Computed values

When cubic Cs<sub>2</sub>PoBr<sub>6</sub> (Fm-3m) is calculated with r²SCAN+rVV10, the average Bader volume of Cs is 38.6 Å^3, the average Bader volume of Po is 20.4 Å^3 and the average Bader volume of Br is 38.5 Å^3. We ran DFT (r2SCAN) on orthorhombic Mg<sub>2</sub>(OH)<sub>3</sub>Cl (Pnma) and found that its average Bader volume of Mg is 4.9 Å^3, its average Bader volume of O is 17.0 Å^3, its average Bader volume of H is 2.6 Å^3 and its average Bader volume of Cl is 29.9 Å^3. We ran r²SCAN+rVV10 on triclinic C<sub>13</sub>H<sub>13</sub>Cl<sub>2</sub>CuN<sub>3</sub>OS (P-1) and found that its average Bader volume of Cl is 30.4 Å^3. We ran DFT (r2SCAN) on orthorhombic Sc<sub>4</sub>PdSnO (Cmcm) and found that its average Bader volume of Sc is 12.1 Å^3, its average Bader volume of Pd is 35.0 Å^3, its average Bader volume of Sn is 38.3 Å^3 and its average Bader volume of O is 12.2 Å^3. We ran DFT (r2SCAN) on orthorhombic Rb<sub>2</sub>AgBrF<sub>8</sub> (Immm) and found that its average Bader volume of Rb is 24.8 Å^3, its average Bader volume of Ag is 13.5 Å^3, its average Bader volume of Br is 18.7 Å^3 and its average Bader volume of F is 14.7 Å^3. When trigonal CsPa(AsO<sub>4</sub>)<sub>2</sub> (P-3m1) is calculated with DFT (r2SCAN), the average Bader volume of Cs is 38.6 Å^3, the average Bader volume of Pa is 15.8 Å^3, the average Bader volume of As is 8.3 Å^3 and the average Bader volume of O is 18.8 Å^3. When ScNiRu (Imma) is calculated with DFT (r2SCAN), the average Bader volume of Sc is 10.7 Å^3, the average Bader volume of Ni is 14.4 Å^3 and the average Bader volume of Ru is 19.2 Å^3. We ran DFT (r2SCAN) on orthorhombic Na<sub>2</sub>NHSO<sub>3</sub> (Pccn) and found that its average Bader volume of Na is 8.5 Å^3, its average Bader volume of N is 18.4 Å^3, its average Bader volume of H is 5.5 Å^3, its average Bader volume of S is 4.0 Å^3 and its average Bader volume of O is 16.9 Å^3. When tetragonal Ba<sub>2</sub>Zn<sub>3</sub>In<sub>4</sub>Ga (P-4m2) is calculated with DFT (r2SCAN), the average Bader volume of Ba is 28.0 Å^3, the average Bader volume of Zn is 21.7 Å^3, the average Bader volume of In is 27.9 Å^3 and the average Bader volume of Ga is 23.5 Å^3. When orthorhombic Cs<sub>2</sub>ScTe<sub>3</sub> (Cmcm) is calculated with r²SCAN+rVV10, the average Bader volume of Cs is 41.5 Å^3, the average Bader volume of Sc is 12.8 Å^3 and the average Bader volume of Te is 53.4 Å^3. We ran DFT (r2SCAN) on orthorhombic Sr<sub>2</sub>InGaO<sub>5</sub> (Cmc2<sub>1</sub>) and found that its average Bader volume of Sr is 15.7 Å^3, its average Bader volume of In is 12.1 Å^3, its average Bader volume of Ga is 8.7 Å^3 and its average Bader volume of O is 14.1 Å^3. We ran DFT (r2SCAN) on trigonal SrMgPt<sub>2</sub>Al<sub>2</sub> (P-3m1) and found that its average Bader volume of Sr is 20.0 Å^3, its average Bader volume of Mg is 5.5 Å^3, its average Bader volume of Pt is 37.9 Å^3 and its average Bader volume of Al is 10.6 Å^3.